Computed values

We ran r2SCAN with half a core hole on an O atom (neighbours Zn at 2.10 Å (which has 4 O), In at 2.11 Å (4 O), In at 2.28 Å (5 O), In at 2.42 Å (5 O); 2.45 Å from the defect) at an O vacancy (charge 0; the missing O was bonded to 3 In; nearest metals In at 1.7 Å, In at 1.8 Å, In at 2.1 Å, Zn at 3.1 Å and In at 3.2 Å) in InGaZnO4 in the amorphous phase (broadening of 1 eV, energy axis shifted so the ZnO peak matches experiment) (remark: not checked against measurements; a learned potential made the glass) and found that its peak cross-section of the O K-edge absorption (1st of 2 peaks) is 0.78 Mb and its peak cross-section of the O K-edge absorption (2nd of 2 peaks) is 1.21 Mb. We ran LAK with a full core hole on r2SCAN geometries on an O atom (of a hydroxyl; neighbours Zn at 2.13 Å (which has 4 O), In at 2.17 Å (5 O), In at 2.39 Å (5 O); H at 1.018 Å; 1.02 Å from the defect) at interstitial H (charge +1; as a hydroxyl; nearest metals In at 2.5 Å, Zn at 2.5 Å, In at 2.7 Å, In at 2.7 Å and Zn at 2.7 Å) in In-Ga-Zn oxide (amorphous, 1:1:2 metal atomic ratio) (broadening of 1 eV, energy axis shifted so the ZnO peak matches experiment) (remark: not checked against measurements; a learned potential made the glass) and found that its peak cross-section of the O K-edge absorption (1st of 3 peaks) is 1.03 Mb, its peak cross-section of the O K-edge absorption (2nd of 3 peaks) is 1.31 Mb and its peak cross-section of the O K-edge absorption (3rd of 3 peaks) is 0.38 Mb. When an O atom (neighbours Ga at 1.82 Å (which has 4 O), Ga at 1.91 Å (6 O), Zn at 2.00 Å (5 O)) in In-Ga-Zn oxide (amorphous, 1:3:2 metal atomic ratio) (defect-free, melt-quenched sample 1, broadened by 1 eV, energy scale aligned to the experimental peak of ZnO) is calculated with r2SCAN with half a core hole (remark: not checked against measurements; a learned potential made the glass), the peak cross-section of the O K-edge absorption (1st of 3 peaks) is 1.31 Mb, the peak cross-section of the O K-edge absorption (2nd of 3 peaks) is 0.81 Mb and the peak cross-section of the O K-edge absorption (3rd of 3 peaks) is 0.48 Mb. We ran LAK with a full core hole on r2SCAN geometries on an O atom (neighbours Zn at 2.04 Å (which has 5 O), In at 2.06 Å (5 O), In at 2.09 Å (5 O), Zn at 2.10 Å (5 O)) in amorphous In-Zn oxide (In:Zn = 1:1) (defect-free, quenched sample 4, 1 eV broadening, energy scale calibrated to ZnO's measured peak) (remark: not checked against measurements; a learned potential made the glass) and found that its peak cross-section of the O K-edge absorption (1st of 3 peaks) is 1.07 Mb, its peak cross-section of the O K-edge absorption (2nd of 3 peaks) is 0.44 Mb and its peak cross-section of the O K-edge absorption (3rd of 3 peaks) is 0.62 Mb. When an O atom (neighbours Ga at 1.80 Å (which has 4 O), Ga at 1.96 Å (5 O), In at 2.05 Å (7 O)) in amorphous In-Ga oxide (In:Ga = 1:1) (defect-free, quenched sample 1, 1 eV broadening, energy scale calibrated to ZnO's measured peak) is calculated with r2SCAN with half a core hole (remark: not checked against measurements; a learned potential made the glass), the peak cross-section of the O K-edge absorption (1st of 4 peaks) is 1.03 Mb, the peak cross-section of the O K-edge absorption (2nd of 4 peaks) is 0.77 Mb, the peak cross-section of the O K-edge absorption (3rd of 4 peaks) is 1.04 Mb and the peak cross-section of the O K-edge absorption (4th of 4 peaks) is 0.56 Mb.